Calculated properties

holmium copper antimonide (Ho3Cu3Sb4) (I-43d), (310) facet by r²SCAN (remark: perhaps lowered by a distortion) => surface formation energy 1.04 J/m2
lanthanum thallium oxide (La3TlO) (Pm-3m), (100) facet by r²SCAN+rVV10 => surface formation energy 1.05 J/m2
NiZnSb2 (P-3m1), (10-10) surface, no spin by r²SCAN => surface formation energy 0.56 J/m2
LiGe2As3 (13-1) (Cc) by r²SCAN+rVV10 (remark: may be polar) => surface formation energy 0.72 J/m2
In5Bi3 (I4/mcm), (114) surface by r²SCAN+rVV10 => surface formation energy 0.50 J/m2
SrPd2Ag3 intermetallic (P6/mmm), (21-30) facet by r²SCAN => surface formation energy 1.08 J/m2
barium calcium antimonide (BaCaSb4) (Pm), (011) facet by r²SCAN+rVV10 => surface formation energy 0.58 J/m2
LaAsP4 (120) (P21/m) by r²SCAN+rVV10 => surface formation energy 0.84 J/m2
beryllium lead tin phosphide (Be2PbSnP4) (I-4), (100) facet by r²SCAN => surface formation energy 0.83 J/m2
hafnium titanium nitride (HfTi3N) (C2/m), (11-1) facet by r²SCAN => surface formation energy 1.99 J/m2
HfAs (Cmcm), (041) surface by r²SCAN => surface formation energy 1.44 J/m2
AsSe2 (20-3) (C2) by r²SCAN+rVV10 => surface formation energy 0.49 J/m2
zirconium nickel germanide (Zr3NiGe3) (C2/m), (001) facet, no spin by r²SCAN => surface formation energy 1.54 J/m2
hafnium zirconium nitride (Hf3ZrN) (Cm), (001) facet by r²SCAN+rVV10 => surface formation energy 2.16 J/m2
Ag8Ga7SbSe8S8 (P1), (11-1) surface by r²SCAN => surface formation energy 0.34 J/m2
Bi3Cu4InW8O32 (1-10) (P-1) by r²SCAN (remark: may be polar) => surface formation energy 0.61 J/m2